{"formula": "Ni-Sn compound Ni3Sn2", "sg": "R-3m", "xc": "r2SCAN meta-GGA", "width of the hyperbolic region [eV]": 0.00, "interband ε2 averaged over 800–2500 nm": 51}
{"formula": "Ta-Nb-Mo compound TaNb2Mo3", "sg": "P4/mmm", "xc": "r2SCAN meta-GGA", "width of the hyperbolic region [eV]": 0.00, "interband ε2 averaged over 800–2500 nm": 32}
{"formula": "Ca2Cu5Zn5", "sg": "Pmmm", "xc": "r2SCAN meta-GGA", "width of the hyperbolic region [eV]": 0.00, "interband ε2 averaged over 800–2500 nm": 32}
{"formula": "Ba-Ir-Sn compound BaIr3Sn2", "sg": "P6/mmm", "xc": "r2SCAN meta-GGA", "width of the hyperbolic region [eV]": 0.00, "interband ε2 averaged over 800–2500 nm": 36}
{"formula": "tin tantalum sulfide SnTaS3", "sg": "Pnma", "xc": "r²SCAN+rVV10", "width of the hyperbolic region [eV]": 0.41, "interband ε2 averaged over 800–2500 nm": 5.5}
{"formula": "Ru-Zn compound Ru3Zn", "sg": "P-6m2", "xc": "r2SCAN meta-GGA", "width of the hyperbolic region [eV]": 0.15, "interband ε2 averaged over 800–2500 nm": 61}
{"formula": "Cu2InSn", "sg": "Pmm2", "xc": "r2SCAN meta-GGA", "width of the hyperbolic region [eV]": 0.00, "interband ε2 averaged over 800–2500 nm": 57}
{"formula": "strontium calcium yttrium selenide SrCa2YSe4", "sg": "P2/m", "xc": "r²SCAN+rVV10", "width of the hyperbolic region [eV]": 0.00, "interband ε2 averaged over 800–2500 nm": 0.73}
{"formula": "Sr-La-Pt compound SrLa4Pt4", "sg": "I4/m", "xc": "r2SCAN meta-GGA", "width of the hyperbolic region [eV]": 0.00, "interband ε2 averaged over 800–2500 nm": 30}
{"formula": "La-Pd-In compound La2Pd2In", "sg": "Cmmm", "xc": "r2SCAN meta-GGA", "width of the hyperbolic region [eV]": 0.00, "interband ε2 averaged over 800–2500 nm": 29}
{"formula": "TiNb5Mo6", "sg": "Immm", "xc": "r2SCAN meta-GGA", "width of the hyperbolic region [eV]": 0.00, "interband ε2 averaged over 800–2500 nm": 38}
{"formula": "La-Pt-Cu-In compound LaPtCuIn5", "sg": "Imm2", "xc": "r2SCAN meta-GGA", "width of the hyperbolic region [eV]": 0.00, "interband ε2 averaged over 800–2500 nm": 45}